Simulation summary

Within r2SCAN+SOC, triclinic C<sub>8</sub>H<sub>5</sub>ClN<sub>2</sub>O<sub>6</sub> (P-1) is found to have a VB spin splitting of 0.00 meV, a valence-band linear Rashba/Dresselhaus spin-splitting coefficient of 0.00 eV Å, a spin splitting Δ<sub>CB</sub> of 0.00 meV and a coefficient α of the linear-in-k spin splitting in the conduction band of 0.00 eV Å.

Within r2SCAN+SOC, natrite (Na<sub>2</sub>CO<sub>3</sub>) is found to have a VB spin splitting of 0.00 meV, a valence-band linear Rashba/Dresselhaus spin-splitting coefficient of 0.00 eV Å, a spin splitting Δ<sub>CB</sub> of 0.00 meV and a coefficient α of the linear-in-k spin splitting in the conduction band of 0.00 eV Å.

Within r2SCAN+SOC, tetragonal Cs<sub>2</sub>TaSeCl<sub>5</sub> (I4mm) is found to have a VB spin splitting of 0.00 meV and a spin splitting Δ<sub>CB</sub> of 0.00 meV.

Within r2SCAN+SOC, orthorhombic RbTl<sub>2</sub>Br<sub>3</sub> (Immm) is found to have a VB spin splitting of 0.00 meV, a valence-band linear Rashba/Dresselhaus spin-splitting coefficient of 0.00 eV Å, a spin splitting Δ<sub>CB</sub> of 0.00 meV and a coefficient α of the linear-in-k spin splitting in the conduction band of 0.00 eV Å.

Within r2SCAN+SOC, orthorhombic BaAg<sub>2</sub>SiTe<sub>2</sub>Se<sub>2</sub> (Fmm2) is found to have a VB spin splitting of 3 meV, a valence-band linear Rashba/Dresselhaus spin-splitting coefficient of 0.13 eV Å, a spin splitting Δ<sub>CB</sub> of 0.00 meV and a coefficient α of the linear-in-k spin splitting in the conduction band of 0.08 eV Å.

Within r2SCAN+SOC, monoclinic Tl<sub>2</sub>SrZrSe<sub>4</sub> (P2/m) is found to have a VB spin splitting of 0.00 meV, a valence-band linear Rashba/Dresselhaus spin-splitting coefficient of 0.00 eV Å, a spin splitting Δ<sub>CB</sub> of 0.00 meV and a coefficient α of the linear-in-k spin splitting in the conduction band of 0.00 eV Å.

Within r2SCAN+SOC, triclinic C<sub>24</sub>H<sub>22</sub>N<sub>8</sub>O<sub>8</sub>Zn (P-1) is found to have a VB spin splitting of 0.00 meV, a valence-band linear Rashba/Dresselhaus spin-splitting coefficient of 0.00 eV Å, a spin splitting Δ<sub>CB</sub> of 0.00 meV and a coefficient α of the linear-in-k spin splitting in the conduction band of 0.00 eV Å.

Within r2SCAN+SOC, monoclinic LiLa<sub>2</sub>AsO<sub>6</sub> (C2/m) is found to have a VB spin splitting of 0.00 meV, a valence-band linear Rashba/Dresselhaus spin-splitting coefficient of 0.00 eV Å, a spin splitting Δ<sub>CB</sub> of 0.00 meV and a coefficient α of the linear-in-k spin splitting in the conduction band of 0.00 eV Å.

monoclinic Rb<sub>2</sub>N<sub>2</sub>Te (C2/c) was studied in r2SCAN+SOC, where its VB spin splitting equals 0.00 meV, its valence-band linear Rashba/Dresselhaus spin-splitting coefficient equals 0.00 eV Å, its spin splitting Δ<sub>CB</sub> equals 0.00 meV and its coefficient α of the linear-in-k spin splitting in the conduction band equals 0.00 eV Å.

Within r2SCAN+SOC, orthorhombic SrSnO<sub>3</sub> (C222<sub>1</sub>) is found to have a VB spin splitting of 1 meV and a spin splitting Δ<sub>CB</sub> of 0.00 meV.

monoclinic Ca<sub>2</sub>PCl (C2/c) was studied in r2SCAN+SOC, where its VB spin splitting equals 0.00 meV, its valence-band linear Rashba/Dresselhaus spin-splitting coefficient equals 0.00 eV Å, its spin splitting Δ<sub>CB</sub> equals 0.00 meV and its coefficient α of the linear-in-k spin splitting in the conduction band equals 0.00 eV Å.

hexagonal Rb<sub>3</sub>K<sub>3</sub>Se<sub>4</sub>S<sub>2</sub> (P-62m) was studied in r2SCAN+SOC, where its VB spin splitting equals 0.00 meV and its spin splitting Δ<sub>CB</sub> equals 0.00 meV.